| Formula | System | Functional | Result |
|---|---|---|---|
| gaseous CoFCl(tmeda) | name: chlorofluoro(tetramethylethylenediamine)cobalt | ωB97X-D3(BJ) | interatomic distance d(Co-F) 1.836 Å; interatomic distance d(Co-Cl) 2.218 Å; shortest center-to-ligand Co-N distance 2.128 Å; longest Co(center)–N(ligand) distance 2.133 Å; chlorine–cobalt–fluorine angle 136 degrees; smallest angle subtended at cobalt by its chlorine and nitrogen neighbours 108 degrees |
| gaseous CoF(iPr-amd) | name: (N,N'-diisopropylacetamidinato)fluorocobalt | ωB97X-D3(BJ) | interatomic distance d(Co-F) 1.795 Å; center-to-ligand Co-N separation 1.994 Å; fluorine–cobalt–nitrogen angle 145 degrees; N–Co–N angle 67 degrees |